crystal; symmetry; case; functional; remark; result
Br2Pd; C2/c, monoclinic; electron transport; r2SCAN + spin-orbit coupling; The undoped crystal's own electrons and holes change the coefficient by 10 μV/K or more up to 10¹⁹ per cm³ at 900 K, and the second set's often at heavier doping and lower temperature too. Those values hang on the gap, and on giving electrons and holes the same relaxation time. r2SCAN usually makes a gap too narrow. HSE06 gives these bands a gap of 1.84 eV; "thermopower at 900 K for a doping level of 1e+18 cm⁻³ -389 uV/K; thermopower at 900 K for a doping level of 1e+19 cm⁻³ -472 uV/K; thermopower at 900 K for a doping level of 1e+20 cm⁻³ -320 uV/K; thermopower at 900 K for a doping level of 1e+21 cm⁻³ -148 uV/K"
KLaS2; R-3m; -; r2SCAN+rVV10 and r2SCAN; -; average LO phonon energy 35 meV
CuGeNO; Pmc21, orthorhombic; evaluated at temperature T = 600 K; DFT (r2SCAN); -; "cubic anharmonic force as a percentage of the harmonic force at classical thermal displacements 23; percent 4-phonon contribution to τ⁻¹ of heat-carrying phonons 21; coherences' conductivity κ_C as a percentage of total lattice thermal conductivity 2"
stannite Ag2S4SnZn; -; -; DFT (r2SCAN); -; "rate of change of band-gap energy with temperature at 300 K -0.03 meV/K; zero-point renormalisation (ZPR) of E_g -72 meV; vibrational correction to the energy gap at 300 K including zero-point motion -51 meV; change in band gap from 0 to 300 K 21 meV; ⟨ε_∞⟩ 6.90"
NiP; Cmc21, orthorhombic; -; DFT (r2SCAN); -; phonon energy at which the cumulative resistivity at 77 K reaches 50% of its total 15 meV
ordered In0.5Al0.5N; Pmc21, orthorhombic; -; DFT (r2SCAN); -; "spontaneous polarization P_s 122 μC/cm2; upper limit of the energy barrier to polarisation reversal 225 meV per atom; upper bound on the polar well depth 225 meV per atom; upper bound on the ideal switching field 41.8 MV/cm; energy difference ΔE (non-polar reference minus polar structure) 225 meV per atom"
FLuS; R-3m, rhombohedral; -; DFT (r2SCAN); -; "root-mean-square displacement of Lu along one axis at 0 K 0.033 angstrom; root-mean-square displacement of S along one axis at 0 K 0.049 angstrom; root-mean-square displacement of F along one axis at 0 K 0.062 angstrom"
La3MgAlSe7; P63; at 600 K; r2SCAN+rVV10; -; "phonon frequency below which 50% of the heat is carried for a grain size of 100 nm 36 cm^-1; phonon frequency below which 90% of the heat is carried for a grain size of 100 nm 115 cm^-1"
CdP4; P21/c, monoclinic; -; DFT (r2SCAN); -; "average on-site force constant of Cd 58 N/m; average on-site force constant of P 191 N/m"
CsGaHO10P3; C2, monoclinic; holes; HSE06 + spin-orbit coupling; The holes are so heavy that they may hop rather than move in bands, which the calculation assumes; "thermopower at 300 K for a doping level of 1e+18 cm⁻³ 770 uV/K; thermopower at 300 K for a doping level of 1e+19 cm⁻³ 571 uV/K; thermopower at 300 K for a doping level of 1e+20 cm⁻³ 373 uV/K; thermopower at 300 K for a doping level of 1e+21 cm⁻³ 175 uV/K"
ordered In0.5Ga0.5N; Pmc21, orthorhombic; evaluated at temperature T = 600 K; DFT (r2SCAN); -; "lattice thermal conductivity 31 W m-1 K-1; isotope-pure lattice thermal conductivity (LTC) 32 W m-1 K-1; lattice thermal conductivity of a polycrystal with 100 nm grains 15 W m-1 K-1; lattice thermal diffusivity 11 mm²/s; volumetric specific heat at constant volume 2.85 MJ/(m³ K); heat-capacity-weighted anharmonic linewidth (% of frequency) 0.70"
Sr2NI; R-3m; electrons; HSE06 + spin-orbit coupling; -; "thermopower at 900 K for a doping level of 1e+18 cm⁻³ -667 uV/K; thermopower at 900 K for a doping level of 1e+19 cm⁻³ -469 uV/K; thermopower at 900 K for a doping level of 1e+20 cm⁻³ -275 uV/K; thermopower at 900 K for a doping level of 1e+21 cm⁻³ -107 uV/K"